{"formula": "monoclinic gallium oxide", "case": "K-for-Ga substitution (KGa), on the Ga site with 6 O neighbours at a mean 2.00 Å, net spin 1 μB at charge +1 and 0 μB at charge 0", "xc": "DD-r2SCAN", "remark": "the same atoms are lower as another defect; such values missed their lab check", "ΔE_rel at q = +1, initial geometry q = 0 [eV]": 1.26, "Huang-Rhys parameter for charge state +1, from the relaxed geometry of charge state 0": 32, "effective phonon energy at charge +1, +1/0 configuration coordinate [meV]": 33, "ΔE_rel at q = 0, initial geometry q = +1 [eV]": 1.37, "Huang-Rhys parameter for charge state 0, from the relaxed geometry of charge state +1": 31, "effective phonon energy at charge 0, +1/0 configuration coordinate [meV]": 40}
{"formula": "alpha-alumina", "case": "Zn-for-Al substitution next to an interstitial Cu atom (Zn_Al–Cu_i), in its lowest form at each charge", "xc": "HSE06", "remark": "not checked against measurements", "defect relaxation volume in charge state +1 at EF = E_VBM [Å^3]": 15.2, "relaxation volume for q = +1, EF at the CBM [Å^3]": 23.4}
{"formula": "an O vacancy in amorphous In-Sn-Zn oxide (In:Sn:Zn = 4:1:1)", "case": "mean over 3 sites with 2 In + 1 Sn around the O site", "xc": "HSE06", "remark": "a learned potential made the glass; not checked against measurements", "lowest single-step vacancy migration energy, charge state +2 [eV]": 0.79}
{"formula": "4H-silicon carbide", "case": "C on the Si site next to a Ti-for-Si substitution (CSi–TiSi), 4H polytype, charge -1, C1 symmetry, local vibrational mode: the 4th highest of 5, mostly of atoms other than the defect's C, in a phonon gap", "xc": "r2SCAN", "remark": "its lab check passed, but had no case like this", "harmonic frequency ω [1/cm]": 684}
{"formula": "the reaction SiHOC(CF3)(CHC(CF3)(O))* → hfac* + SiH* on Ir(100)", "case": "hfac: hexafluoroacetylacetonate", "xc": "r2SCAN+rVV10//rev-vdW-DF2", "remark": "the same calculation in rev-vdW-DF2 missed its lab check", "reaction barrier measured from the adsorbed reactant [eV]": 0.44}
{"formula": "hafnon (hafnium silicate)", "case": "interstitial In atom (In_i), in the lowest form on its migration path", "xc": "HSE06", "remark": "a rival form or path lies close; not checked against measurements", "lowest principal value of the defect elastic dipole, q = +1, Fermi energy at the valence-band maximum (expansion positive) [eV]": 14.5, "intermediate principal value of the elastic dipole tensor (positive = expansive) for charge state +1, Fermi level at the VBM [eV]": 21.9, "highest principal component of the elastic dipole tensor, P_max (charge state +1, Fermi level at the valence band maximum, positive for expansion of the host) [eV]": 40.8}
{"formula": "reaction Mo(N(CH3)2)4* → Mo(CH3NCH2)(N(CH3)2)3* + H* on Si-terminated tetragonal MoSi2(112) precovered with 6.1 Cl per nm²", "case": "1.65 nm² cell", "xc": "rev-vdW-DF2", "remark": "this method missed its lab check on clean surfaces' barriers; the surface itself rearranges; the layer rearranges into a higher form than its reference, and a lower one may exist; the search may have missed a lower arrangement of the layer; may include a further rebuilding of the surface; it binds differently on the clean surface", "change in apparent activation energy relative to the clean surface, both measured from the gas phase [eV]": 1.28}
{"formula": "Si dangling bond (backed by three C) with added S near the interface of nitrided SiO2 on the polar faces of 4H-SiC", "case": "0.7 Å into the 4H-SiC from interface 1, the Si face, (0001), of 4H-SiC against nitrided SiO2", "xc": "r2SCAN", "remark": "one site in one model; a lower structure may be missing; the passivant also bonds to other atoms; its depth differs with its charge; the same calculation in HSE06 missed its lab check", "position of the +1/0 charge transition level relative to the valence-band maximum of 4H-SiC [eV]": 0.09}